Computed values

| Compound | Symmetry | Case | Theory | Result |
|---|---|---|---|---|
| WMo3S2Te6 | P3m1, No. 156 | - | rev-vdW-DF2 | cell parameter a 3.441 Å; c lattice constant 27.20 Å |
| TiMo3S8 | Pmm2, No. 25 | - | r²SCAN+D3(BJ) | cell parameter a 3.196 Å; lattice constant b 12.17 Å; c lattice constant 5.575 Å |
| TiNiAl2 | P3m1, No. 156 | Ni-site Au, 1 in every 9 substituted | DFT-r2SCAN | cell parameter a 2.806 Å; c lattice constant 8.568 Å; mean dopant-site bond length (CN = 12) 2.740 Å; atomic volume change ΔΩ/Ω0 1.406 % |
| CaIrO4 | P21/c, No. 14 | - | DFT-r2SCAN | cell parameter a 5.399 Å; lattice constant b 5.145 Å; c lattice constant 5.120 Å; density ρ 6.966 g/cm^3; mean distance to the closest neighbouring atom 1.951 Å; β (conventional cell) 96.61 ° |
| LuPd2Si2 | I4/mmm, No. 139 | - | DFT-r2SCAN | cell parameter a 4.081 Å; c lattice constant 9.921 Å |
| CaBiS2Br | C2/m, No. 12 | S-site Cl (4-fold site), 1 in every 12 substituted | DFT-r2SCAN | cell parameter a 13.29 Å; lattice constant b 4.173 Å; c lattice constant 10.11 Å; mean dopant-site bond length (CN = 4) 2.929 Å; atomic volume change ΔΩ/Ω0 1.510 % |
| Pt3Ge2Si2 | P-1, No. 2 | Ge-site In, 1 in every 10 substituted | DFT-r2SCAN | cell parameter a 3.792 Å; lattice constant b 5.145 Å; c lattice constant 6.456 Å; mean dopant-site bond length (CN = 5) 2.663 Å; atomic volume change ΔΩ/Ω0 1.051 % |
| In3AlN2As2 | Pm | - | DFT-r2SCAN | cell parameter a 6.314 Å; lattice constant b 3.786 Å; c lattice constant 7.525 Å; density ρ 5.139 g/cm^3; mean distance to the closest neighbouring atom 2.174 Å; mean As–neighbor distance (4 nearest neighbors) 2.593 Å |
| CoCuIn2 | P4/mmm | Au substituting for Cu, 1 in 8 | DFT-r2SCAN | cell parameter a 3.216 Å; c lattice constant 6.220 Å; mean dopant-site bond length (CN = 14) 2.993 Å; atomic volume change ΔΩ/Ω0 1.505 % |
| Mo2GaC MAX phase | P63/mmc, No. 194 | Mo-site Li, 1 in every 16 substituted | DFT-r2SCAN | cell parameter a 3.046 Å; c lattice constant 13.13 Å; mean dopant-site bond length (CN = 3) 2.108 Å; atomic volume change ΔΩ/Ω0 -0.638 % |
| 1T-VTe2 | - | vanadium-site Ta, 1 in every 9 substituted | r²SCAN+D3(BJ) | cell parameter a 3.723 Å; c lattice constant 6.472 Å; mean dopant-site bond length (CN = 6) 2.768 Å; atomic volume change ΔΩ/Ω0 1.050 % |
| TiPd2Sb | P4/mmm, No. 123 | Sb-site As, 1 in every 8 substituted | DFT-r2SCAN | cell parameter a 4.001 Å; c lattice constant 4.118 Å; mean dopant-site bond length (CN = 12) 2.819 Å; atomic volume change ΔΩ/Ω0 -1.049 % |
| Sr2RuZnO6 | C2/m, No. 12 | Zn-site Hg, 1 in every 4 substituted | DFT-r2SCAN | cell parameter a 9.686 Å; lattice constant b 5.597 Å; c lattice constant 5.696 Å; mean dopant-site bond length (CN = 6) 2.220 Å; atomic volume change ΔΩ/Ω0 3.046 % |
| La4Ga2Al | R-3m | Tl substituting for Ga, 1 in 8 | DFT-r2SCAN | cell parameter a 5.311 Å; c lattice constant 25.86 Å; mean dopant-site bond length (CN = 11) 3.448 Å; atomic volume change ΔΩ/Ω0 1.536 % |
| Ta2AlC MAX phase | - | Ta-site Ca, 1 in every 16 substituted | DFT-r2SCAN | cell parameter a 3.098 Å; c lattice constant 14.02 Å; mean dopant-site bond length (CN = 3) 2.371 Å; atomic volume change ΔΩ/Ω0 1.947 % |
| Ba2HFBr2 | P-4m2, No. 115 | - | DFT-r2SCAN | cell parameter a 4.536 Å; c lattice constant 7.396 Å |
| SnPt4Se10 | P-3m1 | S substituting for Se (site 5 of 5), 10% S | r²SCAN+D3(BJ) | cell parameter a 3.728 Å; c lattice constant 27.11 Å; mean dopant-site bond length (CN = 3) 2.444 Å; atomic volume change ΔΩ/Ω0 -1.241 % |
| YZr3Al8 | P3m1, No. 156 | Zr-site vanadium (next to 12 Al, 3 Y and 1 Zr), 1 in every 9 substituted | DFT-PBEsol | cell parameter a 5.281 Å; c lattice constant 8.822 Å; mean dopant-site bond length (CN = 16) 3.159 Å; atomic volume change ΔΩ/Ω0 -0.923 % |
| Sr5Au2Ga | Fmmm | Hg substituting for Ga, 1 in 4 | DFT-r2SCAN | cell parameter a 11.87 Å; lattice constant b 11.88 Å; c lattice constant 15.50 Å; mean dopant-site bond length (CN = 10) 3.627 Å; atomic volume change ΔΩ/Ω0 0.345 % |
| PdP3 | Im-3, No. 204 | P-site B, 1 in every 24 substituted | DFT-r2SCAN | cell parameter a 8.126 Å; mean dopant-site bond length (CN = 4) 2.171 Å; atomic volume change ΔΩ/Ω0 -1.966 % |
| CuBSSe | Cc, No. 9 | S-site Te, 1 in every 10 substituted | DFT-r2SCAN | cell parameter a 7.321 Å; lattice constant b 7.323 Å; c lattice constant 5.912 Å; mean dopant-site bond length (CN = 2) 2.238 Å; atomic volume change ΔΩ/Ω0 2.331 % |
| TiAu | P4/mmm | - | DFT-r2SCAN | cell parameter a 2.898 Å; c lattice constant 3.980 Å |
| Au4Cu | I4/mmm, No. 139 | Au-site Pt (next to 8 Au and 4 Cu), 1 in every 20 substituted | DFT-r2SCAN | cell parameter a 2.873 Å; c lattice constant 19.65 Å; mean dopant-site bond length (CN = 12) 2.802 Å; atomic volume change ΔΩ/Ω0 -0.711 % |
| La6IrTe2 | P31m, No. 157 | Te-site P, 1 in every 6 substituted | DFT-r2SCAN | cell parameter a 8.763 Å; c lattice constant 4.097 Å; mean dopant-site bond length (CN = 9) 3.248 Å; atomic volume change ΔΩ/Ω0 -2.011 % |
| FeCo2Ga | Fm-3m | Zn substituting for Co, 6.25% Zn | DFT-PBEsol | cell parameter a 5.656 Å; mean dopant-site bond length (CN = 8) 2.493 Å; atomic volume change ΔΩ/Ω0 1.033 % |
| Hf2SSe3 | Pmn21 | - | HSE06+D3 | cell parameter a 3.706 Å; lattice constant b 6.417 Å; c lattice constant 12.73 Å; density ρ 6.866 g/cm^3; mean distance to the closest neighbouring atom 2.596 Å; mean layer spacing 6.366 Å |
| CdSiPAs | I212121, No. 24 | As-site Bi, doped with 6.25% bismuth | DFT-HSE06 | cell parameter a 5.773 Å; lattice constant b 5.868 Å; c lattice constant 10.77 Å; mean dopant-site bond length (CN = 4) 2.699 Å; atomic volume change ΔΩ/Ω0 1.021 % |
| MgPbSn2Te4 | P2/m | Sb substituting for Pb, 1 in 4 | DFT-r2SCAN | cell parameter a 7.733 Å; lattice constant b 4.459 Å; c lattice constant 7.773 Å; mean dopant-site bond length (CN = 6) 3.132 Å; atomic volume change ΔΩ/Ω0 -0.774 % |
| Y2HfP3 | P-3m1, No. 164 | Y-site Ti, 1 in every 8 substituted | DFT-PBEsol | cell parameter a 3.807 Å; c lattice constant 9.382 Å; mean dopant-site bond length (CN = 6) 2.610 Å; atomic volume change ΔΩ/Ω0 -2.853 % |
| Mg2SiO4 | Fd-3m | Ge substituting for Mg, 1 in 8 | DFT-HSE06 | cell parameter a 5.770 Å; c lattice constant 8.150 Å; mean dopant-site bond length (CN = 6) 2.212 Å; atomic volume change ΔΩ/Ω0 3.695 % |
| Ge7Si | P21/m, No. 11 | Si-site Sb, 1 in every 4 substituted | DFT-r2SCAN | cell parameter a 9.523 Å; lattice constant b 4.047 Å; c lattice constant 9.552 Å; mean dopant-site bond length (CN = 4) 2.634 Å; atomic volume change ΔΩ/Ω0 2.532 % |
| Ca2Pt2In | C2/c, No. 15 | Pt-site Ni, doped with 8.33% nickel | DFT-r2SCAN | cell parameter a 10.07 Å; lattice constant b 5.688 Å; c lattice constant 8.112 Å; mean dopant-site bond length (CN = 10) 2.957 Å; atomic volume change ΔΩ/Ω0 -0.576 % |